Calculated properties

We ran GGA-PBEsol on tetragonal CN4Ta2W3 (#139) and found that its D(E) averaged from about 0.2 eV below to about 0.2 eV above EF is 0.254 states/eV per atom.

When hcp In (P63/mmc) is calculated with RPBE, the D(E) averaged from about 0.2 eV below to about 0.2 eV above EF is 0.497 states/eV per atom and the average Fermi velocity is 12.04 10⁵ m/s.

We ran PW91 on rhombohedral AgAl4RhRu2 (#166) and found that its D(E) averaged from about 0.2 eV below to about 0.2 eV above EF is 0.393 states/eV per atom.

We ran DFT-LDA on cubic BaPbO3 (Pm-3m) (remark: doubtful) and found that its D(E) averaged from about 0.2 eV below to about 0.2 eV above EF is 0.145 states/eV per atom.

When MoReS4 (R3m) (at 4.5 GPa) is calculated with r²SCAN+rVV10, the D(E) averaged from about 0.2 eV below to about 0.2 eV above EF is 0.543 states/eV per atom.

When rhombohedral Al3Co2Ni2 (#166) is calculated with r²SCAN, the D(E) averaged from about 0.2 eV below to about 0.2 eV above EF is 0.771 states/eV per atom, the spin polarisation of the electronic states near the Fermi level is -53.12 % and the maximum local spin moment is 1.630 Bohr magnetons.

We ran TPSS on cubic LaNbO3 (#221) and found that its D(E) averaged from about 0.2 eV below to about 0.2 eV above EF is 0.473 states/eV per atom.

We ran LAK on IrCuAl3 (P3m1) (on the lattice of NiCuAl3) and found that its D(E) averaged from about 0.2 eV below to about 0.2 eV above EF is 0.178 states/eV per atom.

When orthorhombic In3Ni (#71) is calculated with GGA-PBEsol, the D(E) averaged from about 0.2 eV below to about 0.2 eV above EF is 0.447 states/eV per atom.

When rhombohedral CoGe (#166) (biaxial ε∥ = +0.5%, (11-20) plane) is calculated with GGA-PBE, the D(E) averaged from about 0.2 eV below to about 0.2 eV above EF is 0.816 states/eV per atom, the average Fermi velocity is 3.516 10⁵ m/s, the spin polarisation of the electronic states near the Fermi level is -23.12 % and the maximum local spin moment is 0.313 Bohr magnetons.

When tetragonal CoNiSi6Ti (#107) (uniaxial [100] strain of +4.5%) is calculated with DFT-LDA (remark: doubtful: the k-mesh, or the interpolation on it, may be too coarse), the D(E) averaged from about 0.2 eV below to about 0.2 eV above EF is 0.367 states/eV per atom.

When tetragonal Fe2PdRu (#123) (biaxial ε∥ = +1.5%, (100) plane) is calculated with GGA-PBEsol (remark: not the ground state), the D(E) averaged from about 0.2 eV below to about 0.2 eV above EF is 1.557 states/eV per atom, the spin polarisation of the electronic states near the Fermi level is -27.15 %, the maximum local spin moment is 2.797 Bohr magnetons, the E_strain is 1.162 meV/atom and the mean in-plane stress σ∥ (positive = tensile) is 1.123 GPa.